Ru<sub>9</sub>Mo [P-6m2, hexagonal], -1% (0001) biaxial strain by GFN1-xTB (tight binding) -> atomic volume 14.3 A^3/atom